First-principles data

Q: What does MS0 give for NbZrF6 (Fm-3m, no. 225) (remark: doubtful: a missing or small moment may come from starting with too little spin, or none)?
A: The density of states within about 0.2 eV of the Fermi level is 1.154 states/eV per atom.

Task: estimate the r²SCAN result for MoSrPO2 (P4/mmm, no. 123) (P = 4 GPa).
Answer: lattice constant a 4.005 Å, lattice constant c 4.759 Å, density 5.364 g/cm³ and mean distance to the nearest neighbour 2.244 Å

Q: What does MS-PBEl give for Rb3SbF6 (R3, no. 146) (remark: doubtful: it includes the strain energy of another functional's geometry)?
A: The formation energy is -2.52 eV/atom.

Task: estimate the HSE06 result for Ni3CoFe (Imm2, no. 44).
Answer: calculated band gap 0.00 eV

Task: estimate the M06-SX result for AlRb3F6 (I4/m, no. 87) (remark: doubtful).
Answer: hole mass (harmonic mean over directions) 7.908 m_e

Task: estimate the HSE06 result for Mg2Nb2O7 (C2/m).
Answer: calculated band gap 5.12 eV

Task: estimate the MS-B86bl result for Ga2ZnY3 (I4/mmm, no. 139) (I4/mmm site ordering, fraction of unlike pairs = 56%).
Answer: density of states within about 0.4 eV of the Fermi level 0.570 states/eV per atom

Task: estimate the HSE06+D3(BJ) result for C4Br6 (C2/m, no. 12).
Answer: calculated smallest direct gap 4.442 eV and hole mass (harmonic mean over directions) 1.681 m_e